Simulation summary

HISS predicts that O_i near the a-HfO2/a-Al2O3 interface (z = 1.5 Å into a-Al2O3 (z = 0 at interface 1), nearest bonded atoms 2 O at q = +2, 2 Al and 1 Hf at q = -2) (remark: one site in one model; a metastable level in HSE06; the glass itself may hold the carrier; the same calculation in HSE06 missed its lab check) has a transition level above valence band of amorphous HfO2 (+2/+1) of 0.52 eV and a transition level above valence band of amorphous HfO2 (+1/0) of 0.51 eV.